{"compound": "ZnCu", "space_group": "No. 194", "method": "DFT-PBEsol", "product of resistivity and electron mean free path in the ab plane [10⁻¹⁶ Ω m²]": 6.867, "ρ_0 × λ (∥ c) [10⁻¹⁶ Ω m²]": 7.569, "Poisson's ratio (Voigt–Reuss–Hill average)": 0.338, "polycrystalline longitudinal elastic wave velocity v_l [km/s]": 4.792, "speed of sound (shear waves, polycrystal) [km/s]": 2.373, "Debye temperature (elastic) [K]": 343.0, "measured": "ZnCu (Pm-3m): Poisson's ratio = 0.356 (298 K, adiabatic, Hill average of single-crystal elastic constants, ultrasonic); ZnCu (Pm-3m): Debye temperature = 299 K"}
{"compound": "gallium monoarsenide (GaAs)", "system": "(001) biaxial strain, ε = +2.4%", "method": "GFN1-xTB (tight binding)", "strain energy [meV/atom]": 6.571, "average in-plane normal stress (+ tensile, − compressive) [GPa]": 1.794}